Simulation summary

r²SCAN+rVV10 predicts that the band of the O-H stretch of hydrogen-bonded OH bonded to two Al (the higher in wavenumber of 2 such; 3 modes per cell) at the reacting site after the step O-H* + Si(nPr)Cl3 → O-Si(nPr)Cl2* + HCl on hydroxylated α-Al2O3(0001), with 15.3 bridging OH per nm² (1.4 nm² cell) (remark: such values missed their lab check in r2SCAN+rVV10; the product may have lower forms; rough for a hydrogen-bonded group) has an anharmonic wavenumber (Morse estimate) of 3543 cm-1. r²SCAN+rVV10 predicts that the band of the symmetric N-H stretch of hydrogen-bonded NH2 bonded to Hf and Si (one mode per cell) at the reacting site after the step N-H* + HfCl4 → N-HfCl3* + HCl on β-Si3N4(0001) with 6.0 NH2/nm² and 6.0 NH/nm² (computational cell 1.5 nm² in area) (remark: such values missed their lab check in r2SCAN+rVV10; the product may have lower forms; rough for a hydrogen-bonded group) has an anharmonic wavenumber (Morse estimate) of 3209 cm-1. r²SCAN+rVV10 gives the band of the O-H stretch of weakly hydrogen-bonded OH bonded to Si (one mode per cell) at the reacting site before the step La-O-H* + Hf(NMe2)4 → La-O-Hf(NMe2)3* + HNMe2 (earlier: LaCp3 binds at O-H and loses Cp as CpH, then H2O replaces the grafted group's Cp with OH, releasing CpH (twice)) on α-cristobalite SiO2(101) surface with 4.9 single silanol groups per nm² (computational cell 1.6 nm² in area) (remark: such values missed their lab check in r2SCAN+rVV10; other bonds also changed, which the equation doesn't show; rough for a hydrogen-bonded group) an anharmonic wavenumber (Morse estimate) of 3579 cm-1. r²SCAN+rVV10 gives the band of the S-H stretch of hydrogen-bonded SH2 bonded to Zn (the lower in wavenumber of 2 such; one mode per cell) at the reacting site before the step S-H* + HfCl4 → S-HfCl3* + HCl on ZB ZnS(110) at a coverage of 1 H2S per top-layer Zn (2/3 as H2S*, 1/3 as SH* + H*) (computational cell 1.2 nm² in area) (remark: rough for a hydrogen-bonded group) an anharmonic wavenumber (Morse estimate) of 1879 cm-1.